First-principles data

According to TASK, interstitial C near the interfaces of SiO2 on 4H-SiC(0001) and (000-1) (2.2 Å into amorphous SiO2 from interface 2 (C face, (000-1), of 4H-SiC), bonded to 2 O + 1 Si at charge +2 and to 1 O + 2 Si at charge -2) (remark: one site in one model; one charge is only metastable; the same calculation in HSE06 missed its lab check) has a transition level above valence band of 4H-SiC (-1/-2) of 3.75 eV.